According to r2SCAN, BaSn5 (P6/mmm) has a formation energy from the elements of -0.28 eV/atom. At the PBEsol+SOC level, HfTaSiGe (P2₁/m) (remark: doubtful: it includes the strain energy of another functional's geometry) shows a formation energy from the elements of -0.54 eV/atom. According to vdW-DF2, AuCuSnTe₃ (P2₁/m) (remark: doubtful: it includes the strain energy of another functional's geometry) has a formation energy from the elements of 0.20 eV/atom. According to PET-MAD-S 1.6 (machine-learned potential), MgHg₅S₆ (C222) has a formation energy from the elements of -0.46 eV/atom.